{"compound": "Cu2SnSr2", "space_group": "Immm, No. 71", "method": "DFT (r2SCAN)", "electronic DOS at the Fermi energy [per eV per atom]": 0.26}
{"compound": "Y4Ni3Al", "space_group": "Pmm2", "method": "DFT (r2SCAN)", "electronic DOS at the Fermi energy [per eV per atom]": 0.65}
{"compound": "Ag4CuPd7", "space_group": "P-3m1, No. 164", "method": "DFT (r2SCAN)", "electronic DOS at the Fermi energy [per eV per atom]": 0.72}
{"compound": "PdPt3In", "space_group": "Pnma", "method": "DFT (r2SCAN)", "electronic DOS at the Fermi energy [per eV per atom]": 0.86}
{"compound": "Ni3P3Zr2", "space_group": "Pnma, No. 62", "method": "DFT (r2SCAN)", "electronic DOS at the Fermi energy [per eV per atom]": 0.47}
{"compound": "alpha-Al11La3", "method": "DFT (r2SCAN)", "electronic DOS at the Fermi energy [per eV per atom]": 0.25}
{"compound": "YMgIn", "space_group": "P-62m", "method": "DFT (r2SCAN)", "electronic DOS at the Fermi energy [per eV per atom]": 0.13}
{"compound": "Co3Si", "space_group": "Pmmn", "method": "DFT (r2SCAN)", "electronic DOS at the Fermi energy [per eV per atom]": 1.11}